DFT results

single Ti adatom at a close-packed step of Ta(110) by DFT (PBEsol) (remark: functionals disagree on its spin) -> d(Ta)_min at the bottom of the step 2.59 angstrom, q_Bader at the step foot 0.54 e, size of the Hirshfeld local spin moment at the step foot 0.00 μ_B